{"formula": "Rb2GeBr2I2", "sg": "I4/mmm", "xc": "LAK", "formation energy from the elements [eV/atom]": -1.41}